Crystal, Space group, Theory, Result
HgZn5STe5, P3m1, PET-MAD-S 1.6 (machine-learned potential), bulk modulus B0 48 GPa
strontium titanium vanadium oxide Sr4TiV3O12, C2/m, PBE+U, maximum atom-resolved spin moment 1.020 Bohr magnetons